Simulation summary

According to B3LYP-D4/C-PCM, the second transition state in the aqueous cleavage of the Si-As bond of Si(OH)3-AsH2 (a cluster model of arsenic-doped silicon) by HF (3 further explicit waters, etchant at 1 mol/L, associative path; at this point: Si-As breaks) has a Si-As distance (bond to the leaving group) of 3.084 Å and a magnitude of the imaginary frequency of 118 cm-1. According to B3LYP-D4/C-PCM, the first transition state in the aqueous cleavage of the Si-As bond of Si(OH)3-AsH2 (a cluster model of arsenic-doped silicon) by water (3 further explicit waters, in pure water, associative path; at this point: Si-O forms) has a Si-As distance (bond to the leaving group) of 2.374 Å, a magnitude of the imaginary frequency of 125 cm-1, a Si-O distance (forming bond) of 2.325 Å and an angle between the forming bond and the bond to the leaving group of 79 degrees.